Computed values

Within HSE06 hybrid DFT, Ta on Hf's site next to Y on Hf's site in monoclinic HfO2 (P21/c) (charge +1, spin 1/2, about C1 symmetry, nucleus: O with 2 Hf at 2.14 to 2.15 Å and 1 Y at 2.37 Å, with the most spin) is found to have a ¹⁷O HFC principal value A$_{ii}$ (lowest in magnitude) of 73.8 MHz, a principal component of A(¹⁷O) with the second-largest magnitude of 74.2 MHz, a ¹⁷O principal hyperfine coupling constant (largest in magnitude) of -281 MHz and a core-polarization contribution to the ¹⁷O isotropic hyperfine coupling constant of 100 MHz.